Computed values

[r2SCAN+rVV10] In2GaAlS6 [R3], 12% unlike-species pairs, R3 ordering (remark: doubtful: it includes the strain energy of another functional's geometry): energy relative to the R3 order with 75% unlike pairs = 0.842 meV/atom